## matlockite-type SrFBr, (1 0 0) slab, 10.4 Å slab
rVV10 results
E$_{vac}$ − E$_{VBM}$: 5.84 eV

## CuPt-ordered InP$_{0.5}$As$_{0.5}$ (R3m, #160), (11$\bar{2}$0) slab, 6.3 Å slab
PBE results
E$_{vac}$ − E$_{VBM}$: 5.09 eV

## Sb2Se3, sheet
PBEsol results
E$_{vac}$ − E$_{VBM}$: 5.16 eV

## Pb$_{4}$SO$_{3}$, 2D slab
PBEsol results
E$_{vac}$ − E$_{VBM}$: 4.27 eV

## ordered W$_{0.5}$Mo$_{0.5}$S$_{2}$ (C2/m, #12), 2D slab, 2 monolayers
PBE+D3(BJ) results
E$_{vac}$ − E$_{VBM}$: 5.37 eV

## double perovskite Cs$_{2}$AgInF$_{6}$ (Fm$\bar{3}$m, #225), (1 1 0) slab, 12.7 Å slab
HSE06@PBE results
E$_{vac}$ − E$_{VBM}$: 7.55 eV

## ordered PbSe$_{0.5}$Te$_{0.5}$ (R$\bar{3}$m, #166), (11$\bar{2}$0) slab, 8.9 Å slab
HSE06 results
E$_{vac}$ − E$_{VBM}$: 5.02 eV

## ZrSSe (P3m1, #156), 2D slab, 2 monolayers
HSE06@PBE results
remark: doubtful
E$_{vac}$ − E$_{VBM}$: 6.23 eV